DFT results

PBE predicts that ordered RuGe0.25Si0.75 (R3) has a calculated max. energy gap near E_F of 0.223 eV and a calculated E_gap (HOMO-LUMO) of 0.223 eV. In the lab, La2O3 (C-form, Ia-3) shows an optical gap of 5.6 eV (film, onset of strong absorption, UV absorption edge). SCAN predicts that a zirconium-for-lanthanum substitution (ZrLa) (site 2 of 2) in C-type La2O3 (substitution level 1/16) has a calculated max. energy gap near E_F of 3.684 eV and a calculated E_gap (HOMO-LUMO) of 0.000 eV. PBEsol gives Ti2ZrHfO8 (I-4) a calculated max. energy gap near E_F of 3.125 eV and a calculated E_gap (HOMO-LUMO) of 3.125 eV. MS2 gives a neutral lithium interstitial (Li_i) in ordered Sn0.5Si0.5O2 (Cmmm) (simulation box of 24 atoms) a calculated max. energy gap near E_F of 2.565 eV and a calculated E_gap (HOMO-LUMO) of 0.000 eV.